CrSnO2 (P63/mmc) (+1.5% biaxial strain in the (11-20) plane, other dimensions held) was studied in DFT-HSE06, where its net magnetization equals 0.7 Bohr magnetons per atom.
Within r2SCAN-L, RuAuCaSi2 (I-4m2) is found to have a V/N of 17 Å³/atom.
ScSbTe (P4/nmm) was studied in vdW-DF-cx, where its computed band gap equals 0.0 eV.
Within DFT-r2SCAN, hexagonal close-packed platinum is found to have a ⟨vF⟩ of 3.958 10⁵ m/s.
ZrCaP (P4/nmm) was studied in WC, where its average DOS within approximately ±0.2 eV of the Fermi level equals 0.338 states/eV per atom.
Within DFT-r2SCAN, Na6OTe2 (Fm-3m) is found to have a density of 3.046 g/cc, a mean nearest-neighbor separation of 2.457 Å, a lattice constant a of 9.626 Å and a mean first-shell distance at the Na site of 2.185 Å.
Within DFT-r2SCAN, ZnSbP (I212121) is found to have a lowest ω_opt(Γ) (< 0 if imaginary) of 70.74 cm-1.
Ca3SrSb8 (Cm) was studied in DFT-PBEsol, where its density equals 5.833 g/cc, its mean nearest-neighbor separation equals 3.056 Å, its lattice constant a equals 9.311 Å, its cell length b equals 8.563 Å, its cell parameter along the c axis equals 8.805 Å and its lattice angle β of the conventional cell equals 106.5 degrees.
GaFeGe (F-43m) was studied in PET-OMat-S (machine-learned potential), where its V/N equals 15 Å³/atom.
Y4Se3S (Pm-3m) was studied in PBEsol+SOC (remark: doubtful: it includes the strain energy of another functional's geometry), where its E_form equals -1.9 eV atom⁻¹.
Within DFT-r2SCAN, NiSiP (F-43m) is found to have a V/N of 14 Å³/atom.
Within rMS-RPBEl, ZnAu2Cu (P4/mmm) is found to have a V/N of 15 Å³/atom.